Nb2Pd9In [P4/mmm], Zn substituting for Pd (site 4 of 4), 1 in 18; DFT (PBEsol); electronic density of states near the Fermi level (within about 0.4 eV) 0.769 states/eV per atom
Ba$_{4}$BiP [P4/mmm], neutral bismuth vacancy (V$_{\mathrm{Bi}}$), periodic cell with 24 atoms; HSE06 hybrid DFT; electronic density of states near the Fermi level (within about 0.4 eV) 0.618 states/eV per atom
alpha-SnO [P4/nmm], P substituting for Sn, 1 in 16; mBEEF; electronic density of states near the Fermi level (within about 0.4 eV) 0.080 states/eV per atom
CN$_{5}$NbTi$_{5}$ [P3m1], neutral carbon-on-nitrogen antisite defect (C$_{\mathrm{N}}$) (site 1 of 5), periodic cell with 48 atoms; DFT-LDA (remark: doubtful: the k-mesh, or the interpolation on it, may be too coarse); electronic density of states near the Fermi level (within about 0.4 eV) 0.373 states/eV per atom
2H-S$_{2}$Ta, molybdenum replacing tantalum (Mo$_{\mathrm{Ta}}$), 1 of 8 replaced; HISS (remark: doubtful: the cells may differ in a second way, such as a distortion that only some of them made, so their differences needn't come from the stated change); electronic density of states near the Fermi level (within about 0.4 eV) 0.409 states/eV per atom
AgAu$_{5}$Sb [P4/mmm], cadmium replacing antimony (Cd$_{\mathrm{Sb}}$), 1 of 4 replaced; HSE06 hybrid DFT; electronic density of states near the Fermi level (within about 0.4 eV) 0.291 states/eV per atom
MoRu$_{2}$Ti$_{3}$ [P4/mmm], silver replacing ruthenium (Ag$_{\mathrm{Ru}}$), 1 of 8 replaced; MS0; electronic density of states near the Fermi level (within about 0.4 eV) 0.654 states/eV per atom
AuGeLa$_{2}$ [P4/mmm]; HISS; electronic density of states near the Fermi level (within about 0.4 eV) 0.630 states/eV per atom
CrO$_{4}$Pd [I4$_{1}$md]; optB88-vdW; electronic density of states near the Fermi level (within about 0.4 eV) 0.428 states/eV per atom; spin polarisation in the vicinity of the Fermi level 43.19 %; maximum site-projected spin moment 1.757 Bohr magnetons
InBi [P-6m2], Sn substituting for In, 1 in 18; DFT-LDA (remark: doubtful: the cells may differ in a second way, such as a distortion that only some of them made, so their differences needn't come from the stated change); electronic density of states near the Fermi level (within about 0.4 eV) 0.507 states/eV per atom
CNNb$_{2}$Zr$_{2}$ [P4mm]; HSE06 hybrid DFT; electronic density of states near the Fermi level (within about 0.4 eV) 0.474 states/eV per atom
PdZrWSe6, neutral W-on-Se antisite (site 3 of 6) in a sheet, 27-atom cell; HSE03+SOC; electronic density of states near the Fermi level (within about 0.4 eV) 0.205 states/eV per atom
Fe$_{2}$O$_{3}$ [R$\bar{3}$c], nickel replacing iron (Ni$_{\mathrm{Fe}}$), 1 of 16 replaced; r2SCAN meta-GGA; electronic density of states near the Fermi level (within about 0.4 eV) 0.302 states/eV per atom; spin polarisation in the vicinity of the Fermi level -45.26 %; net spin magnetisation per cell 61.98 Bohr magnetons; maximum site-projected spin moment 4.072 Bohr magnetons
Ni$_{2}$Si$_{2}$Zr [I4/mmm], silver replacing nickel (Ag$_{\mathrm{Ni}}$), 1 of 10 replaced; HSE06 hybrid DFT; electronic density of states near the Fermi level (within about 0.4 eV) 0.356 states/eV per atom
C$_{6}$Hf$_{2}$MoTa$_{5}$ [P1], neutral molybdenum-on-hafnium antisite defect (Mo$_{\mathrm{Hf}}$) (site 2 of 2), periodic cell with 28 atoms; HSE06 hybrid DFT; electronic density of states near the Fermi level (within about 0.4 eV) 0.264 states/eV per atom
AuCuSn2 [P1], neutral Cu interstitial, 24-atom cell; r²SCAN+D3(BJ); electronic density of states near the Fermi level (within about 0.4 eV) 0.351 states/eV per atom
AlPdPt [Pnma], zinc replacing aluminum (Zn$_{\mathrm{Al}}$), 1 of 8 replaced; r²SCAN+SOC; electronic density of states near the Fermi level (within about 0.4 eV) 0.333 states/eV per atom
six-layer hexagonal BaO$_{3}$Ru, titanium replacing ruthenium (Ti$_{\mathrm{Ru}}$) (site 2 of 2), 1 of 6 replaced; r2SCAN meta-GGA (remark: doubtful: the cells may be in different spin or electronic states, so their differences needn't come from the stated change); electronic density of states near the Fermi level (within about 0.4 eV) 0.276 states/eV per atom
ordered MgRh$_{2}$Sn$_{0.5}$Ge$_{0.5}$ [P4/mmm]; BEEF-vdW; electronic density of states near the Fermi level (within about 0.4 eV) 0.449 states/eV per atom
YZnIn2 [P4/mmm], Sc substituting for Y, 1 in 8; DFT-LDA; electronic density of states near the Fermi level (within about 0.4 eV) 0.388 states/eV per atom
SiTaTi [P31m], arsenic replacing silicon (As$_{\mathrm{Si}}$) (6-fold site), 1 of 9 replaced; HSEsol (remark: doubtful: the average over energy may be far from the value at the Fermi level itself, and can even change the other way); electronic density of states near the Fermi level (within about 0.4 eV) 0.613 states/eV per atom
Sr2PtNi3Sb4 [P-4m2], neutral Sb vacancy (site 1 of 3), 30-atom cell; optB88-vdW; electronic density of states near the Fermi level (within about 0.4 eV) 0.597 states/eV per atom
Pt$_{9}$SnZn$_{2}$ [P4/mmm], aluminum replacing platinum (Al$_{\mathrm{Pt}}$) (site 2 of 4), 1 of 18 replaced; r²SCAN+SOC; electronic density of states near the Fermi level (within about 0.4 eV) 0.536 states/eV per atom
C$_{3}$N$_{4}$Nb$_{7}$ [P$\bar{6}$m2], phosphorus replacing nitrogen (P$_{\mathrm{N}}$) (site 2 of 2), doped with 25% phosphorus; DFT (PBEsol); electronic density of states near the Fermi level (within about 0.4 eV) 0.501 states/eV per atom